Simulation summary

Within PET-OMat-S (machine-learned potential), a free-standing 2D crystal of MoSTe (remark: without LO-TO splitting) is found to have an ω<sub>max</sub>(Γ) of 418 cm-1.
A free-standing 2D crystal of elemental silicon (Si) was studied in DFT (PBE) (remark: without LO-TO splitting), where its ω<sub>max</sub>(Γ) equals 586 cm-1.